Formula & Symmetry & Functional & Result \\
\hline
ZrSi$_5$Ge$_6$ & P3m1 & PBEsol & mass per unit volume 4.116 g/cm³; mean distance to the closest neighbouring atom 2.423 Å; lattice constant a 3.940 Å; length of lattice vector c 20.02 Å; avg. NN distance at the Zr site (4 neighbors) 2.632 Å \\
Ba3ZrSn2O9 & P-3m1 & PBE & mass per unit volume 6.651 g/cm³; mean distance to the closest neighbouring atom 2.262 Å; lattice constant a 5.927 Å; length of lattice vector c 7.261 Å; avg. NN distance at the Ba site (12 neighbors) 2.964 Å \\